First-principles data

| Compound | Case | Theory | Remark | Adsorption energy E_ads prior to reaction, with negative values for exothermic adsorption [eV] | E_rxn, isolated reactants to isolated products [eV] | ΔE from separated reactants to adsorbed products, prior to desorption [eV] | Product desorption energy [eV] |
|---|---|---|---|---|---|---|---|
| Si(111), with one H on each top Si atom | etch step (*Si)SiH3 + HCl(g) → *SiH + SiH3Cl(g) (HCl breaking the last Si-Si back bond), 1.15 nm² cell | RPBE//r2SCAN+rVV10 | not checked against measurements | 0.06 | -0.73 | -0.65 | -0.08 |
| am-SiO₂ with 4.1 F per nm² of surface | ligand transfer F* + SiHCl(CH3)2 → Cl* + SiHF(CH3)2, which hands Cl to a top Si atom (originally bonded to 3 O and 1 F), 1.45 nm² surface cell | r2SCAN+rVV10 | not checked against measurements; one patch of a glass that a learned potential made | -0.47 | 0.18 | -0.18 | 0.36 |